Simulation summary

Q: What does HSE06 ΔSCF on r2SCAN geometries give for an O atom (neighbours Ga at 1.88 Å (which has 5 O), Ga at 1.98 Å (6 O), In at 2.18 Å (5 O), In at 2.50 Å (4 O); 2.75 Å from the defect) at an O vacancy (charge 0; the missing O was bonded to 4 In; nearest metals In at 1.6 Å, In at 2.2 Å, In at 2.2 Å, In at 2.6 Å and In at 3.6 Å) in a-In-Ga-O (cation ratio In:Ga = 2:1) (remark: not checked against measurements; a learned potential made the glass)?
A: The core-level O 1s binding-energy shift (relative to its element's mean in the defect-free film) is -0.09 eV.

Q: What does HSE06 ΔSCF on r2SCAN geometries give for an O atom (neighbours Ga at 1.93 Å (which has 4 O), Ga at 1.93 Å (4 O), Zn at 1.99 Å (4 O), Zn at 2.16 Å (4 O); 1.76 Å from the defect) at an O vacancy (charge +2; the missing O was bonded to 1 In, 1 Ga and 2 Zn; nearest metals Ga at 2.0 Å, Zn at 2.1 Å, Zn at 2.5 Å, In at 2.7 Å and Ga at 3.5 Å) in amorphous In-Ga-Zn-O (In:Ga:Zn = 1:3:2) (remark: not checked against measurements; a learned potential made the glass; includes a lasting rearrangement of the glass; without the cell's charged background, about 0.2 eV higher per unit of positive charge)?
A: The core-level O 1s binding-energy shift (relative to its element's mean in the defect-free film) is 1.02 eV.

Task: estimate the r2SCAN ΔSCF on HSE06 geometries result for an O atom (bonded to 2 Zn at 1.92 to 2.12 Å and 1 In at 2.12 Å; 5.1 Å from the defect's centre; 2.5 Å into the amorphous InGaZn4O7 from the interface) at N on O's site with added H (charge 0; 6.8 Å into the amorphous InGaZn4O7 from the interface) in a stack of amorphous HfO2/amorphous InGaZn4O7 heterostructure (remark: atoms' shifts narrowly missed their lab check; one small model of the interface).
Answer: core-level O 1s binding-energy shift (relative to the mean line inside the amorphous InGaZn4O7 without the defect) -0.44 eV

Q: What does HSE06 ΔSCF on r2SCAN geometries give for an O atom (of a hydroxyl; neighbours In at 2.26 Å (which has 5 O), In at 2.27 Å (6 O), In at 2.37 Å (6 O); H at 0.978 Å; 0.98 Å from the defect) at interstitial H (charge +1; as a hydroxyl; nearest metals In at 2.6 Å, In at 2.7 Å, In at 2.7 Å, In at 2.8 Å and In at 2.9 Å) in a-In-Zn-O (cation ratio In:Zn = 1:1) (remark: a learned potential made the glass; without the cell's charged background, about 0.2 eV higher per unit of positive charge)?
A: The core-level O 1s binding-energy shift (relative to its element's mean in the defect-free film) is 2.01 eV.

Q: What does r2SCAN ΔSCF on HSE06 geometries give for an O atom (bonded to 2 Si at 1.62 to 1.65 Å with an angle of 132°; 2.6 Å from the defect's centre; 6.3 Å into the amorphous SiO2 from the interface) at an O vacancy (charge 0; 4.9 Å into the amorphous SiO2 from the interface) in a stack of monoclinic HfO2(001) on amorphous SiO2 (remark: atoms' shifts narrowly missed their lab check; one small model of the interface)?
A: The core-level O 1s binding-energy shift (relative to the same atom without the defect) is -0.22 eV.

Task: estimate the LAK ΔSCF on r2SCAN geometries result for an O atom (neighbours Ga at 1.91 Å (which has 5 O), Ga at 1.97 Å (5 O), Ga at 1.97 Å (6 O); 2.43 Å from the defect) at interstitial H (charge -1; as H on metal; nearest metals Zn at 1.6 Å, Ga at 1.8 Å, Ga at 2.6 Å, Ga at 3.2 Å and In at 3.2 Å) in amorphous In-Ga-Zn-O (In:Ga:Zn = 1:2:1) (remark: not checked against measurements; a learned potential made the glass; usually not the lowest form at this charge; includes a lasting rearrangement of the glass; without the cell's charged background, about 0.2 eV higher per unit of positive charge).
Answer: core-level O 1s binding-energy shift (relative to its element's mean in the defect-free film) -0.51 eV

Task: estimate the HSE06 ΔSCF on r2SCAN geometries result for an O atom (neighbours In at 2.11 Å (which has 6 O), In at 2.11 Å (5 O), In at 2.15 Å (6 O); 2.52 Å from the defect) at an O vacancy holding one H (charge -1; as H on metal; the missing O was bonded to 2 In and 2 Zn; nearest metals Zn at 1.8 Å, Zn at 2.0 Å, In at 2.1 Å, In at 2.6 Å and Zn at 3.8 Å) in amorphous InGaZnO4 (remark: not checked against measurements; a learned potential made the glass; it may ionize in a larger cell; metals trap two of the electrons, and in HSE06 such forms are almost never as stable as charge +1; without the cell's charged background, about 0.2 eV higher per unit of positive charge).
Answer: core-level O 1s binding-energy shift (relative to its element's mean in the defect-free film) -1.01 eV

Task: estimate the r2SCAN ΔSCF result for Ca on Ga's site next to Ge on Ga's site in beta-Ga2O3 (space group C2/m) (charge 0, on the Ga site with 6 O at 1.94 to 2.07 Å and the Ga site with 4 O at 1.84 to 1.87 Å, atom: O with 1 Ge at 1.73 Å, 1 Ga at 1.84 Å and 1 Ca at 2.21 Å, 1.7 Å from the defect) (remark: such values missed their lab check).
Answer: core-level O 1s binding-energy shift (relative to the same site in the perfect crystal) 0.30 eV, core-level O 1s binding-energy shift (relative to the mean over O's sites in the perfect crystal) 0.42 eV, initial-state part of the O 1s shift (relative to the same site in the perfect crystal) 0.11 eV and final-state (screening) part of the O 1s shift (relative to the same site in the perfect crystal) 0.19 eV

Q: What does LAK ΔSCF on r2SCAN geometries give for an O atom (neighbours Ga at 1.82 Å (which has 4 O), Ga at 1.86 Å (4 O), Zn at 1.96 Å (4 O); 3.9 Å from the defect) at an O vacancy with one H 2.3 Å away (charge -1; as H on metal; the missing O was bonded to 2 Ga and 1 Zn; the metals nearest to the vacant site are Zn at 1.2 Å, Ga at 1.7 Å, Ga at 2.5 Å, Ga at 3.0 Å and Ga at 3.1 Å) in a-Ga-Zn-O (cation ratio Ga:Zn = 2:1) (remark: not checked against measurements; a learned potential made the glass; metals trap two of the electrons; without the cell's charged background, about 0.2 eV higher per unit of positive charge)?
A: The core-level O 1s binding-energy shift (relative to its element's mean in the defect-free film) is -0.41 eV.

Task: estimate the r2SCAN ΔSCF on r2SCAN+rVV10 geometries result for an O atom (in C12H9Co2O6; bonded to C; one of 3 alike) of reacted dicobalt hexacarbonyl tert-butylacetylene (split into C12H9Co2O6 (on N and Si) and H (on N)) on bare β-Si3N4(0001) (coverage 0.67 per nm²) (remark: not checked against measurements; the surface is metastable, as it has a lower form; other products may be lower; less sure, as electrons probably drifted into a level that the hole pulls down).
Answer: core-level O 1s binding-energy shift (relative to O bonded to C in gaseous CCTBA) -1.10 eV and final-state (screening) part of the O 1s shift (relative to O bonded to C in gaseous CCTBA) -1.12 eV

Q: What does LAK ΔSCF on r2SCAN geometries give for an O atom (bonded to 1 Si at 1.66 Å, 1 Al at 1.88 Å and 1 Ru at 2.20 Å; bonded to the added Al; 1.6 Å into the amorphous SiO2 from the electrode's outer plane) at Al on Ru's site (in the electrode's outer plane) in a stack of a-SiO2 between two Ru(0001) contacts (1.1 extra O/nm²) (remark: atoms' shifts narrowly missed their lab check; one small model of the interface)?
A: The core-level O 1s binding-energy shift (relative to the same atom without the defect) is 0.41 eV.

Task: estimate the r2SCAN ΔSCF on r2SCAN+rVV10 geometries result for an O atom (in C13H17HfO; bonded to C and Hf, and to Mo of the surface) of reacted Hf(MeCp)2Me(OMe) (split into C13H17HfO (on Mo and O) and CH3 (on Mo)) on O-covered Mo(110) (0.50 ML, threefold sites, 2×1) (0.55 nm⁻² coverage) (remark: not checked against measurements; other products may be lower).
Answer: core-level O 1s binding-energy shift (relative to O bonded to C and Hf in gaseous Hf(MeCp)2Me(OMe), after adding the adsorbate-free surface's work function) 0.21 eV, initial-state part of the O 1s shift (relative to O bonded to C and Hf in gaseous Hf(MeCp)2Me(OMe), after adding the adsorbate-free surface's work function) 2.24 eV and final-state (screening) part of the O 1s shift (relative to O bonded to C and Hf in gaseous Hf(MeCp)2Me(OMe), after adding the adsorbate-free surface's work function) -2.03 eV